compound	space group	method	remark	result
BeH(BH4)	C2221, No. 20	r2SCAN meta-GGA	the crystal is unstable	mean energy to give off all its H2 0.15 eV per molecule
MgNi2H3	Cmce, No. 64	r2SCAN meta-GGA	-	mean energy to give off all its H2 0.47 eV per molecule; mass that it can give off as H2 2.09 %
LiAl2H7	C2/c, No. 15	r2SCAN meta-GGA	-	mean energy to give off all its H2 0.36 eV per molecule; mass that it can give off as H2 10.38 %
NaBH4	P42/nmc	r2SCAN meta-GGA	-	mean energy to give off all its H2 1.08 eV per molecule; mass that it can give off as H2 10.66 %